We ran DFT (PBEsol) on zinc-blende Si0.5Ge0.5 and found that its mean atomic volume is 21 Å³ per atom. When MnAuP (manganese gold phosphide) [P-62m, no. 189] is calculated with DFT (PBE), the mass density is 9.517 g cm⁻³, the mean nearest-neighbor separation is 2.468 Å, the unit-cell edge length a is 6.791 Å, the c is 3.708 Å and the mean bond length between the Au site and its 4 nearest neighbours is 2.564 Å. When Pb2SnTiO6 [P4mm] (-4.5% biaxial strain in the (001) plane) is calculated with DFT (PBE), the relative change in the (001) interplanar spacing is 17.13 %. When V2STe2 [P-6m2, no. 187] (under +1.8% shear between [1-100] and [11-20]) is calculated with DFT (PBEsol), the near-EF spin polarization is -51.26 %, the maximum site-projected spin moment is 1.062 μ_B, the ΔE vs. the undeformed cell is 0.331 meV per atom and the shear stress is 0.307 GPa. We ran DFT (PBEsol) on L10 CoPd (+2% (001) biaxial strain) and found that its average DOS within approximately ±0.2 eV of the Fermi level is 1.378 states/eV per atom, its average Fermi velocity is 2.971 10⁵ m/s, its near-EF spin polarization is -80.00 %, its maximum site-projected spin moment is 1.912 μ_B, its ΔE vs. the undeformed cell is 8.876 meV per atom and its average in-plane stress (tensile positive) is 5.059 GPa. In the lab, unstrained CoPd (phase not stated) shows an ordered moment of 1.97 μB (for Co, neutron diffraction). When La2RuBiO6 (lanthanum ruthenium bismuth oxide) [Fm-3m, no. 225] is calculated with r2SCAN meta-GGA, the average DOS within approximately ±0.2 eV of the Fermi level is 0.358 states/eV per atom, the near-EF spin polarization is -99.53 % and the maximum site-projected spin moment is 0.893 μ_B. We ran DFT (PBE) on KSbSe2 [P2/c, no. 13] (-1.5% (100) biaxial strain) and found that its lowest Γ-point phonon frequency excluding acoustic modes (imaginary reported as negative) is 25.72 1/cm. When hcp Li [P63/mmc] is calculated with PET-OMAD-S (machine-learned potential) (remark: without LO-TO splitting), the maximum zone-center phonon frequency (no LO-TO splitting) is 326 1/cm.